Simulation summary

r2SCAN+rVV10 gives MnSn2O2Cl2 (C2/m) (spin-parallel state) a largest spin moment on one atom of 4.492 μB.
DFT (LDA) predicts that In2AlN3 (P3m1) (+1% uniaxial strain along [0001]) has a mean electron effective mass of 0.08 m_e.
HISS gives GdPdGe (P-62m) a volume of 20 Å³/atom.
SevenNet-0 (machine-learned potential) gives NiAg2Cu4 (R3m) a volume of 14 Å³/atom.
PBEsol+SOC predicts that CePt2Zn3 (P6/mmm) (-3% biaxial strain in (0001), no Poisson relaxation) has a density of states within about 0.2 eV of the Fermi level of 1.203 states/eV per atom and a largest spin moment on one atom of 0.034 μB.
MACE-MPA-0 (machine-learned potential) predicts that Nb8Ta (I4/mmm) (remark: without LO-TO splitting) has a highest zone-center phonon frequency of 178 cm-1.
SG4 predicts that CrSi2-type WAl2 (pressure: 4 GPa) has a density of states within about 0.2 eV of the Fermi level of 0.720 states/eV per atom.
r2SCAN+SOC predicts that Ta5W2 (C2/m) (-1.5% biaxial strain in (001), no Poisson relaxation) has a density of states within about 0.2 eV of the Fermi level of 0.870 states/eV per atom.